crystal & symmetry & functional & remark & result \\
\hline
Hf4Mn3Ru & P4/mmm & r²SCAN & - & DOS at E$_F$ with SOC 0.58 per eV per atom; binding energy per atom relative to free atoms (SOC included) 5.22 eV/atom \\
HfMo$_7$ & Im-3m & r²SCAN & - & real relative permittivity (n² − k²) at 633 nm -2.5; imaginary part of the dielectric function at 633 nm 33 \\
Bi2Pd2O7 & Fd-3m & HSE & - & calculated band gap 1.63 eV \\
Sc$_3$FeSn$_3$ & C2/m & r²SCAN & - & maximum spin moment within an atomic sphere 2.53 μ_B \\
lithium dysprosium tungstate & P2/c & r²SCAN & - & stiffness coefficient c$_{44}$ 21.6 GPa; stiffness coefficient c$_{55}$ 38.8 GPa; stiffness coefficient c$_{66}$ 56.2 GPa; stiffness coefficient c$_{15}$ -5.3 GPa; stiffness coefficient c$_{25}$ 37.2 GPa; stiffness coefficient c$_{35}$ 2.0 GPa \\
CaTiMo(PO4)3 & R3c & r2SCAN+U & - & heat of formation -2.77 eV/atom \\
Lu$_2$Ni$_3$B$_6$ & Cmmm & r²SCAN & - & slope of ln(magnetic moment) vs. ln(volume) 12.3; incompressibility K 202 GPa \\
dilithium tartrate & Cc & HSE & - & calculated minimum direct band gap 6.30 eV; calculated E$_{gap}$ with SO coupling 6.24 eV \\
TaRhGe & Pnma & r²SCAN & metallic, and in good metals electrons carry most of the heat & Pugh's ratio B/G 2.33; longitudinal wave velocity 5.36 km s⁻¹; transverse wave speed c$_T$ 2.80 km s⁻¹; mean sound velocity v$_m$ 3.13 km s⁻¹; characteristic Debye temperature Θ 376 K; minimal lattice thermal conductivity (k$_{min}$) 0.99 W/(m·K) \\
Li$_4$Y$_3$NpTe$_8$ & R-3m & r2SCAN+rVV10 shifted to the HSE06 gap & - & refractive index n (λ → ∞) 2.78; ε$_{inf}$ 7.75; real part of the complex refractive index at 589 nm 3.17; double refraction at long wavelengths 0.200; birefringence value (Δn) at λ = 589 nm 0.355; direct-transition absorption onset at α = 1 × 10⁴ cm⁻¹ 1.55 eV \\
V3Al & P4/mmm & r²SCAN & - & average interband dielectric loss factor ε″ over the 800–2500 nm band 34 \\
MgFe2(PO4)2(OH)2·8H2O & P-1 & r2SCAN+U & - & first-neighbor distance r(H–O) 0.97 Å; first-neighbor distance r(P–O) 1.53 Å; first-neighbor distance r(Fe–O) 1.96 Å; first-neighbor distance r(Mg–O) 2.04 Å \\